Computed values

HSE06 on r²SCAN geometries gives an O atom (bonded to 2 Ga and 1 Zn; 2.83 Å from the defect) at an O vacancy holding one H (charge -1; as H on metal; the missing O was bonded to 2 Ga and 1 Zn; nearest metals Ga at 1.8 Å, Ga at 1.9 Å, Zn at 2.4 Å, Zn at 3.1 Å and Zn at 3.3 Å) in low-density amorphous InGaZnO4 (5.24 g/cm³) (remark: such values missed their lab check; a learned potential made the glass; metals trap two of the electrons, and in HSE06 such forms are almost never as stable as charge +1) a NQCC C_Q for ¹⁷O of 4.68 MHz.

LAK on r²SCAN geometries predicts that an O atom (bonded to 4 Zn; 3.37 Å from the defect) at an O vacancy holding one H (charge -1; as H on metal; the missing O was bonded to 1 In, 1 Ga and 1 Zn; nearest metals Zn at 1.8 Å, In at 1.8 Å, In at 2.8 Å, In at 2.9 Å and Ga at 3.1 Å) in amorphous In-Ga-Zn oxide (In:Ga:Zn = 4:2:3) (remark: such values missed their lab check; a learned potential made the glass; metals trap two of the electrons, and in HSE06 such forms are almost never as stable as charge +1) has a NQCC C_Q for ¹⁷O of -2.95 MHz.